Mg5Y (space group Cmmm), +3.6% shear strain between [001] and [100] by AM05 → DOS within ~0.2 eV of EF 0.606 states/eV per atom
LaScGa2 (space group P4/mmm), -0.5% uniaxial strain along [001] by PBEsol → DOS within ~0.2 eV of EF 0.596 states/eV per atom, average Fermi velocity 3.737 10⁵ m/s, total energy per atom referenced to zero strain 0.163 meV/atom, uniaxial stress σ (positive in tension) -0.432 GPa
MgScCu4 (space group F-43m) by WC → DOS within ~0.2 eV of EF 0.527 states/eV per atom
Ba2AuAl2 (space group R-3m) by HSE06 (remark: doubtful) → DOS within ~0.2 eV of EF 0.720 states/eV per atom
NbS (space group P-6m2), -2% biaxial strain in the (10-10) plane by r2SCAN+rVV10 → DOS within ~0.2 eV of EF 0.565 states/eV per atom, average Fermi velocity 5.949 10⁵ m/s, total energy per atom referenced to zero strain 14.92 meV/atom, direction-averaged in-plane stress σip (positive for tension) -7.812 GPa
TiAg (space group P4/mmm) by LDA → DOS within ~0.2 eV of EF 1.123 states/eV per atom, average Fermi velocity 3.855 10⁵ m/s
Sr2SnPbSi (space group Pm) by optB88-vdW → DOS within ~0.2 eV of EF 0.447 states/eV per atom
VWCo2Sb2 (space group P-4m2) by TM → DOS within ~0.2 eV of EF 0.888 states/eV per atom, spin polarization near the Fermi level 84.08 %, maximum site-projected spin moment 1.939 Bohr magnetons